Calculated properties

formula, symmetry, functional, remark, ΔE_f [eV atom⁻¹], experiment
BaTi2HfO6, No. 121, DFT (PBEsol), -, -2.98, -
GaAl5P6, No. 156, DFT (PBE), doubtful: it includes the strain energy of another functional's geometry, -0.62, -
RbSn2P3O12, R-3, DFT-LDA, doubtful: it includes the strain energy of another functional's geometry, -2.43, -
In2O3, Pnma, rSCAN, doubtful: it includes the strain energy of another functional's geometry, -1.66, "In2O3 (C-M2O3 type, Ia-3): formation enthalpy -926 kJ/mol (298 K)"
CdZn3O4, No. 156, r²SCAN+D3(BJ)-ATM, -, -1.49, -
In3GaSb4, No. 8, DFT-LDA, doubtful: it includes the strain energy of another functional's geometry, -0.08, -
Ta2AsP, Imm2, DFT (PBE), -, -0.74, -
FeCo3PdNi3, P-4m2, SevenNet-0 (machine-learned potential), -, 0.05, -
Ba2NbZrO6, P4/mmm, MACE-MPA-0 (machine-learned potential), -, -3.13, -
Fe2CoPd, No. 123, MACE-MPA-0 (machine-learned potential), -, -0.01, -
NaAuSe, P4/nmm, DFT (PBEsol), -, -0.43, -
Ge6SSe3Te2, Cm, DFT (PBEsol), -, -0.19, -
YGa5N6, No. 8, r2SCAN meta-GGA, doubtful: it includes the strain energy of another functional's geometry, -0.70, -
K2Li8NbSbO10, No. 1, DFT (PBEsol), -, -2.10, -
W4STe7, No. 8, r2SCAN meta-GGA, doubtful: it includes the strain energy of another functional's geometry, -0.15, -
CdP4, No. 92, DFT (PBEsol), -, -0.08, -
GeSb2Te4, No. 160, DFT (PBE), doubtful: it includes the strain energy of another functional's geometry, -0.12, "GeSb2Te4 (layered tetradymite-like, R-3m): formation enthalpy -79.14 kJ/mol (298 K, silver-saturated, extrapolated from 455-505 K, EMF of galvanic cells)"
MgZn5STe5, P3m1, r2SCAN meta-GGA, -, -0.66, -
PbMgCdSn2S5, No. 38, DFT (PBEsol), doubtful: it includes the strain energy of another functional's geometry, -0.71, -
AlGaAs2, No. 6, r2SCAN meta-GGA, doubtful: it includes the strain energy of another functional's geometry, -0.53, -
PbAl2SnO6, No. 44, DFT (PBE), -, -2.04, -
K3RbSeTe4, No. 46, MACE-MPA-0 (machine-learned potential), -, -0.58, -
BiIn2GaO6, No. 146, DFT (PBE), -, -1.41, -
Ni3Au3InSn, No. 25, AM05, doubtful: it includes the strain energy of another functional's geometry, 0.27, -